Crystal & Space group & Case & Functional & Remark & A(¹¹B) principal value (smallest in magnitude) [MHz] & Intermediate-magnitude principal value of A(¹¹B) [MHz] & Principal ¹¹B hyperfine coupling constant with the largest absolute value [MHz] & Core-polarization correction to the ¹¹B Fermi-contact hyperfine coupling [MHz] \\
\hline
h-BN & P63/mmc & Si on B's site next to a vacancy of N, at the measured lattice, charge -1, spin 1/2, about C2 symmetry, nucleus: B with 3 N at 1.45 to 1.48 Å, 3.58 Å from the atom with the most spin & hybrid DFT (HSE06) & in a test radical the isotropic part was over 25% off the all-electron value & 0.52 & -0.96 & 3.29 & -2.06 \\